First-principles data

r2SCAN meta-GGA gives LiTi$_{4}$N$_{5}$ [I4/m] a ρλ of 12.8 10⁻¹⁶ Ω m², a best-axis resistivity scaling figure of merit ρ$_{0}$ × λ of 8.7 10⁻¹⁶ Ω m², a resistivity–mean free path product along the least favorable axis of 16.9 10⁻¹⁶ Ω m² and a current spin polarization (I$_{maj}$ − I$_{min}$)/(I$_{maj}$ + I$_{min}$) of 0.00 %.

r2SCAN meta-GGA predicts that Y2MgIr2 [P4/mbm] has a ρ of 9.20 g cm⁻³, an energy relative to competing phases of 123 meV per atom, an E$_{coh}$ per atom of 5.52 eV/atom and a D(E$_{F}$) of 0.59 per eV per atom.

r2SCAN meta-GGA predicts that Sc15CoGe32 [Cm] has a total magnetic moment per atom of 0.00 μ_B/atom.

r2SCAN meta-GGA gives a Rh$_{3}$BSb(001) slab [P-1] a work function Φ of 4.26 eV.

Measurements on Zn2SiO4 (willemite, R-3) find a band gap of 5.4 eV. HSE06 hybrid DFT gives Zn$_{2}$SiO$_{4}$-III a calculated bandgap of 4.71 eV.

r2SCAN+rVV10 gives Sc5SbAs2 [Pnma] a compression modulus of 85 GPa.

r2SCAN meta-GGA predicts that Pd$_{5}$Ge$_{2}$ [C2/c] has a ΔH$_{f}$ of -0.43 eV/atom.

r2SCAN meta-GGA gives a TiNiSi-type NbOsSi(111) slab a work function Φ of 4.49 eV.

r2SCAN+rVV10 predicts that orthorhombic BiSbSe3 [Pnma] has a calculated bandgap of 1.07 eV.

HSE06 with spin-orbit coupling where it matters, over all directions predicts that Y3InO6 [Ia-3] (carriers: electrons) has an effective mass of electrons of 0.39 m₀.

r2SCAN, averaged at 300 K, over all directions predicts that BiO$_{2}$ [C2/c] has a mean hole effective mass m$_{h}$* of 3.08 m₀.

r2SCAN meta-GGA gives KPrMo2O8 [C2/c] a mean atomic volume of 14.3 Å³ per atom.

r2SCAN+rVV10 gives Ag$_{2}$ZnGeTeS$_{3}$ [Cm] a ρ of 5.22 g cm⁻³, an energy relative to competing phases of 70 meV per atom and an E$_{coh}$ per atom of 3.33 eV/atom.

r2SCAN meta-GGA gives Pb$_{15}$Zr$_{16}$ReO$_{48}$ [Cm] a ρ of 7.91 g cm⁻³, an energy relative to competing phases of 90 meV per atom and an E$_{coh}$ per atom of 6.12 eV/atom.

r2SCAN meta-GGA gives ErCu3Ni4O12 [Im-3] (remark: 4f moments left out) a maximum on-site magnetic moment of 0.89 Bohr magnetons, a μ_0M_s of 0.26 T, an absolute DOS spin polarization at E$_{F}$ of 100 % and an energy of the lowest non-ferromagnetic order relative to the ferromagnetic state of 18 meV per magnetic atom.

r2SCAN+rVV10 gives HfTi3N2 [Amm2] a ρ of 7.47 g cm⁻³, an energy relative to competing phases of 29 meV per atom, an E$_{coh}$ per atom of 6.63 eV/atom and a D(E$_{F}$) of 0.45 per eV per atom.

r2SCAN meta-GGA gives Zr$_{2}$TaGe$_{2}$ [P4/mbm] a mean atomic volume of 18.4 Å³ per atom.

r2SCANh gives Ba$_{12}$Sr$_{4}$PbTi$_{15}$O$_{48}$ [R3m] a ΔH$_{f}$ of -3.34 eV/atom.

r2SCAN meta-GGA gives a LuAg$_{16}$Ga$_{7}$B$_{8}$Se$_{32}$(100) slab [I-4] (remark: perhaps lowered by a distortion) a surface energy per unit area of 0.69 J m⁻².

r2SCAN meta-GGA predicts that a Li$_{4}$Tb$_{3}$Sn$_{4}$(011) slab [Immm] (remark: on (011), N next to Tb, H to Sn and Tb) has a kinetic barrier to dissociation of surface-bound NH$_{3}$ with the r2SCAN meta-GGA of 1.05 eV and a NH$_{3}$ dissociation TS energy (r2SCAN) of -0.05 eV.

the study of doping limits (r2SCAN+rVV10, against HSE06's band edges) predicts that CdSb$_{2}$Se$_{4}$ [C2/m] has an n-type dopability limit below the conduction-band minimum (CBM) of 0.38 eV and a p-type Fermi-level pinning energy above the valence-band maximum of 0.23 eV.

r2SCAN meta-GGA predicts that In$_{2}$TeS$_{4}$ [P4$_{2}$/mcm] has a total magnetic moment per atom of 0.00 μ_B/atom.

r2SCANh predicts that YBi$_{17}$Sc$_{6}$O$_{36}$ [P1] has a total magnetic moment per atom of 0.00 μ_B/atom.

r2SCAN meta-GGA predicts that SrSi$_{2}$O$_{5}$ [Cmce] has a G of 82.6 GPa and a Young's modulus of 207 GPa.

HSE06 hybrid DFT gives KPbIO$_{6}$ [P312] a calculated minimum vertical gap between the valence and conduction bands of 3.16 eV.

r2SCAN meta-GGA predicts that CaAl2Si2 [P-3m1] has a ρ of 2.37 g cm⁻³, an energy relative to competing phases of -70 meV per atom, an E$_{coh}$ per atom of 4.08 eV/atom and a D(E$_{F}$) of 0.09 per eV per atom.

r2SCAN+rVV10 predicts that orthorhombic Sr2Ge [Pnma] has a ΔH$_{f}$ of -0.67 eV/atom.

r2SCAN meta-GGA predicts that SmZnPO [R-3m] has a ρ of 6.34 g cm⁻³ and an energy relative to competing phases of -79 meV per atom.

RPA on RPBE's orbitals, for r2SCAN's lowest face gives CrB-type CaSi a γ$_{RPA}$ of 0.67 J m⁻².

HSE06 hybrid DFT gives Cu$_{2}$Ta$_{4}$O$_{11}$ [C2/c] a ΔH$_{f}$ of -2.49 eV/atom.

r2SCAN meta-GGA gives CdNi$_{2}$TeO$_{6}$ [R3] a calculated bandgap of 1.38 eV.

r2SCAN meta-GGA predicts that NaBiS2 [R-3m] has a compression modulus of 45 GPa.